DFT results

GGA-PBEsol run on Zr4Ag3 in I4/mmm, (100) surface, 6.7 Å film finished: density of states within about 0.2 eV of the Fermi level = 1.079 states/eV per atom